According to r2SCAN+rVV10, an m-HfO2 (-111) slab in vacuum (P21/c, 8 cation layers) (bare surfaces) (remark: the same calculation in HSE06 missed its lab check; the k-mesh can miss a band edge) has an ionisation energy I from bulk Ev (mean of top and bottom faces) of 7.29 eV.
According to HSE06 on r2SCAN+rVV10 geometries, an m-Hf0.5Zr0.5O2 (001) slab in vacuum (P21/c, 7 cation layers) (alternating Hf/Zr atomic layers, clean surfaces) (remark: not checked against measurements; the k-mesh can miss a band edge) has an ionization energy of the surface with the higher vacuum level of 8.02 eV, an ionization energy of the surface with the lower vacuum level of 7.91 eV, an electron affinity Eea of the termination with the higher vacuum energy of 3.08 eV, an EA (lower-vacuum-level face) of 2.96 eV and a calculated Eg (counting any surface states) of 4.94 eV.
At the one-shot HSE06 on r2SCAN+rVV10 orbitals and geometries level, a polar o-phase (Pca21) ZrO2 (111) film with 5 layers of metal ions and vacuum on both sides (P ∥ c, 3 NH3(ads) per face, 46 Å² cell) (remark: this method missed its lab check; sensitive to the arrangement of H; the k-mesh can miss a band edge) shows a depth of the bulk valence band maximum below the vacuum level of the positive polar face of 4.72 eV and an E_vac − E_VBM(bulk) at the negative polar surface of 6.03 eV.
According to one-shot HSE06 on r2SCAN+rVV10 orbitals and geometries, a free-standing (100) film of 4 cation layers cut from body-centred tetragonal (P42/mnm) ZnO (orientation given in the axes of a 5.5 × 5.5 × 3.3 Å cell, both faces clean) (remark: this method missed its lab check; the k-mesh can miss a band edge) has an ionisation energy I from bulk Ev (mean of top and bottom faces) of 7.13 eV.